r²SCAN+SOC predicts that the HfMoGe(001) surface (space group Pnma) (12.4 Å film) has a density of states within about 0.2 eV of the Fermi energy of 0.508 states/eV per atom.